Calculations on cubic ZrRhPdGa in F-43m with r2SCAN meta-GGA yield an average Bader charge of Zr of 1.73 e, an average Bader charge of Rh of -1.09 e, an average Bader charge of Pd of -0.85 e and an average Bader charge of Ga of 0.21 e. With r2SCAN+U, we obtain for monoclinic CoFeF4 in P21/c a Fe–F nearest-neighbor distance of 2.00 Å and a Co–F nearest-neighbor distance of 2.02 Å. Calculations on Ag4Zn3 in I4/mmm with r2SCAN meta-GGA (remark: metallic, and in good metals electrons carry most of the heat) yield a K/G of 3.54, a longitudinal sound velocity of 3.90 km/s, a transverse elastic wave velocity vt of 1.77 km/s, an average acoustic velocity of 1.99 km/s, a Debye temperature θD of 236 K and a minimal lattice thermal conductivity (k_min) of 0.66 W/m-K. Calculations on Sc4As2PS in P2/m with r2SCAN meta-GGA yield an unscreened Drude plasma energy of 3.97 eV, a ħω of the lowest plasmon of 18.02 eV, a fraction of incident sunlight absorbed by an opaque specimen of 61 %, a T_vis of a 10 nm film of 39 %, a bandwidth of hyperbolic dispersion of 0.00 eV and a mean imaginary part of the interband dielectric function from 800 to 2500 nm of 3.6. Calculations on triclinic La2MgCrO6 in P-1 with r2SCAN+U yield a shear modulus of 74.4 GPa, a Young's modulus of 194 GPa, a Poisson coefficient of 0.30, a crystal density of 6.35 g/cm³, a bulk modulus of elasticity of 165 GPa and a universal anisotropy factor AU of 1.3. Calculations on Na3Al(BO3)2 in P-3m1 with r2SCAN meta-GGA yield an E above hull of 52 meV/atom, an atomisation energy per atom of 5.53 eV per atom and a crystal density of 2.80 g/cm³. Calculations on hexagonal Ti4GeSiN2 in P-6m2 with r2SCAN meta-GGA yield an ε′(633 nm) of 2.7 and an imaginary part of the dielectric constant at a wavelength of 633 nm of 21. Calculations on tetragonal Mg3Pt12Sb in P4/mmm with r2SCAN meta-GGA yield an elastic constant C11 of 285 GPa, an elastic constant C12 of 179 GPa, an elastic constant C13 of 167 GPa, an elastic constant C33 of 280 GPa, an elastic constant C44 of 82.5 GPa and an elastic constant C66 of 108 GPa.